Reacted XeF2 (split into Xe (with no bond to the surface), CH3F (with CH3 from the slab, with no bond to the surface) and F (on Si)) on amorphous SiO2 bearing 4.1 silicon-bound CH3 groups per square nanometer (surface coverage 0.69 nm⁻²) was studied in r2SCAN on r2SCAN+rVV10 geometries (remark: one small patch, and a learned potential made the glass; other products may be lower), where its vacuum level (VL) shift due to the adsorbate, referenced to the adsorbate-free surface equals 0.28 eV.